- YSn<sub>3</sub>Sb<sub>4</sub> in Pm-3m: GGA-PBEsol density of states within about 0.4 eV of the Fermi energy 0.561 states/eV per atom, maximum zone-centre vibrational frequency of the computational cell 171.9 cm-1
- CaAuAs in Amm2: GGA-PBEsol density of states within about 0.4 eV of the Fermi energy 0.273 states/eV per atom
- ScMnNiRh in Pmmm: revTPSS density of states within about 0.4 eV of the Fermi energy 0.426 states/eV per atom, spin polarisation near the Fermi level -21.34 %, largest local magnetic moment (spin contribution) 3.706 μB
- SrPdAuGe<sub>2</sub> in F222: HSE density of states within about 0.4 eV of the Fermi energy 0.359 states/eV per atom, maximum zone-centre vibrational frequency of the computational cell 206.1 cm-1
- Sc<sub>2</sub>AgGa<sub>3</sub> in Pmm2: BEEF-vdW density of states within about 0.4 eV of the Fermi energy 0.558 states/eV per atom
- La<sub>2</sub>CuAuZn<sub>4</sub>SnGe in Amm2: AM05 density of states within about 0.4 eV of the Fermi energy 0.407 states/eV per atom
- CoNiAl4 in P4/mmm: LDA density of states within about 0.4 eV of the Fermi energy 0.533 states/eV per atom, maximum zone-centre vibrational frequency of the computational cell 344.5 cm-1
- CrB-type YGe: r²SCAN+D3(BJ) density of states within about 0.4 eV of the Fermi energy 0.466 states/eV per atom
- In4As3P in Pm-3m: r²SCAN+D4 density of states within about 0.4 eV of the Fermi energy 0.483 states/eV per atom, enthalpy of mixing ΔH<sub>mix</sub> from the Fm-3m end members InP and InAs 8.492 meV/atom
- Zr<sub>4</sub>Hf<sub>4</sub>SiGe<sub>3</sub> in I4mm: LDA density of states within about 0.4 eV of the Fermi energy 0.655 states/eV per atom
- Sc<sub>6</sub>N<sub>3</sub>SO<sub>2</sub> in C2/m: SCAN density of states within about 0.4 eV of the Fermi energy 0.281 states/eV per atom
- Zr2VMn in R-3m: HSEsol (remark: doubtful: the run may have ended in a false, metastable or unconverged electronic or spin state) density of states within about 0.4 eV of the Fermi energy 0.461 states/eV per atom, largest local magnetic moment (spin contribution) 2.557 μB